Calculations on Cl_O in amorphous In-Ga-Zn-O (In:Ga:Zn = 2:1:2) (O site with d(O–Zn) = 1.98 Å and d(O–In) = 2.08, 2.09 Å in the defect-free cell, ε_F at CBM, μ = ½E(Cl2) and ½E(O2)) with r2SCAN (remark: a learned potential made the glass; not checked against measurements; one site in one model; in a larger cell the conduction band may take its electrons; the ion has left its site, so it's more like an interstitial near a neutral vacancy) yield a formation energy (charge -1) of 2.20 eV.
With r2SCAN, we obtain for the point defect Ta(Al) in corundum (aluminum(III) oxide) (lowest-energy configuration for each charge state) (remark: not checked against measurements) a relaxation volume (charge +1, Fermi level at the valence band top) of 9.7 Å³ and a relaxation volume (charge +1, Fermi level at the conduction band bottom) of 17.6 Å³.
Calculations on the antipolar Pbca polymorph of HfO2 containing 12.5% lanthanum in its cation sublattice and 6.25% fluorine in its anion sublattice (0 GPa, Hf28La4O60F4 quasirandom supercell, single configuration) with r2SCAN+rVV10 yield an effective coordination number of F of 2.6 and a mean bond length of F of 2.225 Å.
Calculations on a Zn atom (bonded to 6 O; 3.29 Å from the defect) at an O vacancy (charge 0; the missing O was bonded to 1 In and 3 Zn; nearest metals Zn at 1.5 Å, Zn at 1.7 Å, Zn at 1.8 Å, In at 2.3 Å and Zn at 3.3 Å) in amorphous multicomponent oxide with In, Ga and Zn cations in a mole ratio of 1:1:4 with r2SCAN (remark: not checked against measurements; a learned potential made the glass; with the core hole its sign may differ) yield an initial-state Zn 1s binding-energy shift (relative to its element's mean in the defect-free film) of 0.01 eV and an initial-state Zn 1s binding-energy shift (relative to the same atom without the defect) of 0.01 eV.
With ωB97M-V//PBE0-D3(BJ), we obtain for gaseous Ru(hfac)2 (hfac: hexafluoroacetylacetonato) a ground-state spin multiplicity of 3.
With r2SCAN (VASP), we obtain for Zr on Si's site at the stacking fault (4,1) on (0001) in SiC in P63mc (4H polytype, Zhdanov numbers counted towards the Si face, charge 0) (remark: not checked against measurements) a segregation energy (on the site nearest the fault plane, negative if bound, from the bulk's cubic site) of 0.224 eV and a segregation energy (on the lowest site near the fault, negative if bound, from the bulk's cubic site) of 0.010 eV.
With RPBE//rev-vdW-DF2, we obtain for the (021) surface of ZrSi2 in Cmcm (outer planes as cut: Si/Si/Si/Zr at depths of 0.0/0.9/1.3/2.0 Å, axes: 3.7 × 14.8 × 3.7 Å) (remark: not checked against measurements; the surface reconstructs far from this termination) a work function of 4.42 eV. Experimentally, ZrSi2 (Cmcm) has a work function of 3.9 eV (approximate mid-value of reported values).
Calculations on gaseous Mo(O)Me (name: methyloxomolybdenum) with B2GP-PLYP-D3(BJ)//ωB97X-D3(BJ) (remark: not checked against measurements; a ground state's spin is unsure; spin-contaminated) yield an adiabatic electron affinity of 0.98 eV and an anion vertical detachment energy of 0.96 eV.